- Al(NH2) + F channel of gas-phase AlF(NH2) dissociation: ωB97M-V//ωB97X-D3(BJ) (remark: not checked against measurements) bond strength (BDE, 0 K) 4.73 eV
- Al in Fm-3m, no. 225, Ag on Al's site at the coherent twin boundary on (111): RPBE on rescaled r²SCAN geometries (VASP) (remark: not checked against measurements) segregation energy at the site closest to the fault plane (negative = bound) -0.003 eV, E_seg at the most stable site near the fault, negative for binding -0.012 eV
- amorphous Ga-Zn oxide (Ga:Zn = 5:1), O atom (bonded to 1 Ga and 3 Zn; 3.79 Å from the defect) at an O vacancy holding one H (charge -1; as H on metal; the missing O was bonded to 2 Ga and 2 Zn; nearest metals Ga at 1.4 Å, Ga at 1.7 Å, Ga at 2.1 Å, Ga at 3.0 Å and Ga at 3.6 Å): LAK on r²SCAN geometries (remark: such values missed their lab check; a learned potential made the glass; metals trap two of the electrons, and in HSE06 such forms are almost never as stable as charge +1) ¹⁷O quadrupole coupling C_Q (eQV_zz/h) -2.72 MHz
- gas-phase reaction CH3CH(CH3)NCHCHNH → CH3CHCH3 + NHCHCHN: optB88-vdW//PBE0-D3(BJ) (remark: not checked against measurements) molar reaction enthalpy at 298 K 307.9 kJ/mol
- Al_In-H complex near the a-Al2O3/a-In3GaZn2O8 interface, distance from interface 1 into the amorphous Al2O3: 0.1 Å: r2SCAN meta-GGA (remark: one site in one model; its depth differs with its charge; not checked against measurements) binding energy with respect to atomic H (positive = exothermic binding), q = +2 → +2 4.16 eV
- polar Pca2₁ phase of Hf0.5Zr0.5O2 with 6.25 cat.% La and compensating vacancies on 1.56% of O sites, (111) film, +1% epitaxial strain, one Hf15Zr15La2O63 SQS supercell: HSE06 on r²SCAN+rVV10 geometries (remark: not checked against measurements) computed bandgap (counting any defect levels) 5.01 eV
- clean MgO(100), Si atom (bonded to 3 Cl and Si) of intact adsorbed Si2Cl6, adsorbate coverage of 0.71 per nm²: HSE06 ΔSCF on r²SCAN+rVV10 geometries (remark: its lab check passed, but had no case like this; a bond of the surface opens) Si 2p3/2 binding energy (referenced to the vacuum level of the adsorbate-free surface, calibrated to one measured line) 107.23 eV
- the gas-phase ion-pair formation e⁻ + TaCl5(OH2) → TaCl4(OH2)⁺ + Cl⁻ + e⁻: PBE0-D3(BJ)//ωB97X-D3(BJ) (remark: not checked against measurements) thermochemical threshold Eth(0 K) 6.93 eV